monoclinic SrCo3O6 (C2) / r2SCAN+U / site magnetic moment (max.) 1.04 μB / saturation magnetization 0.00 T / energy advantage of parallel spin alignment over the best alternative arrangement -4 meV per magnetic atom
FeIrF6 (R-3) / r2SCAN with spin-orbit coupling in second variation / orbital contribution μL to the moment of the most magnetic atom in r²SCAN 0.035 μB
tetragonal Sc2Mn3Al4 (I4/mmm) / DFT-r2SCAN / calculated bandgap 0.00 eV
rhombohedral Ba2MnTiO6 (R-3m) / DFT-r2SCAN / site magnetic moment (max.) 2.46 μB / saturation magnetization 0.00 T / energy advantage of parallel spin alignment over the best alternative arrangement -19 meV per magnetic atom
trigonal Li4Co3CrO8 (P-3m1) / r2SCAN+U / ΔHf -1.84 eV/atom
cubic Ba2MnUO6 (Fm-3m) / r2SCAN+U / cell volume per atom 15.3 Å^3/atom
double perovskite Sr2YNbO6 / DFT-HSE06 / net magnetization 0.00 μB/atom
U(OH)3Cl (R3m) / r2SCAN+rVV10 / ΔHf -1.92 eV/atom